DFT results

ScRuAl4 [Pmma] by DFT-r2SCAN -> quadrupole coupling size (Ru) 24.2 MHz, highest NQR line (Ru) 6.82 MHz
Ga2MnTi [P4/mmm] by DFT-r2SCAN -> quadrupole coupling size (Mn) 33.1 MHz, highest NQR line (Mn) 9.92 MHz, field gradient Vzz (Ga) -6.44 ×10²¹ V/m², field gradient's asymmetry (Ga) 0.00, quadrupole coupling size (Ga) 26.6 MHz, highest NQR line (Ga) 13.3 MHz
ordered Sr0.5Ca0.5H2 [Pnma] by DFT-r2SCAN -> quadrupole coupling size (Ca) 1.90 MHz, highest NQR line (Ca) 0.399 MHz
Li6N6U2Zr [P-31m] by DFT-r2SCAN -> quadrupole coupling size (Zr) 16.0 MHz, highest NQR line (Zr) 4.79 MHz, field gradient Vzz (N) 1.07 ×10²¹ V/m², field gradient's asymmetry (N) 0.86, quadrupole coupling size (N) 0.531 MHz, highest NQR line (N) 0.513 MHz
Cu2HfPd5 [I4/mmm] by DFT-r2SCAN -> quadrupole coupling size (Cu) 0.691 MHz, highest NQR line (Cu) 0.346 MHz
KBi3O4Br2 [Amm2] by DFT-r2SCAN -> quadrupole coupling size (O) 4.70 MHz, highest NQR line (O) 1.40 MHz
Ga2Hf5Sb [I4/mcm] by DFT-r2SCAN -> quadrupole coupling size (Sb) 44.6 MHz, highest NQR line (Sb) 13.4 MHz
Ba2Bi3CaPd4 [P-4m2] by r2SCAN+rVV10 -> quadrupole coupling size (Ca) 3.38 MHz, highest NQR line (Ca) 0.723 MHz
Na2LiTaS4 [P-42m] by r2SCAN+rVV10 -> quadrupole coupling size (Li) 0.039 MHz, highest NQR line (Li) 0.019 MHz, field gradient Vzz (Ta) -4.49 ×10²¹ V/m², field gradient's asymmetry (Ta) 0.00, quadrupole coupling size (Ta) 345 MHz, highest NQR line (Ta) 73.8 MHz
I6Na2Np [R-3] by r2SCAN+rVV10 -> quadrupole coupling size (I) 223 MHz, highest NQR line (I) 66.9 MHz
PdPt5Zr2 [Pbam] by DFT-r2SCAN -> quadrupole coupling size (Pd) 105 MHz, highest NQR line (Pd) 31.5 MHz
MgMnS2 [R3m] by DFT-r2SCAN -> quadrupole coupling size (Mn) 3.35 MHz, highest NQR line (Mn) 0.920 MHz